First-principles data

When the (001) surface of GaP (space group P42/mnm) (5.8 Å film) is calculated with GGA-PBEsol, the E_vac − E_VBM is 5.30 eV. Experiment gives GaP (F-43m) an ionisation energy of 5.86 eV.
When a neutral Te vacancy in PdTe (space group R-3m) (28-atom cell, Te-rich) is calculated with mBEEF (remark: doubtful: it includes the strain energy of another functional's geometry), the defect formation energy is 1.29 eV.
When the (010) surface of Mg2Si (space group Pnma) (8.3 Å film) is calculated with LDA, the near-Fermi-level density of states (DOS, window half-width ≈ 0.2 eV) is 0.109 states/eV per atom.
When substitutional Ta on the Zr site (TaZr) in ZrPd2Cu (space group Pmmn, orthorhombic) (1/8 substitution) is calculated with MACE-MPA-0 (machine-learned potential), the substitutional energy is 1.08 eV.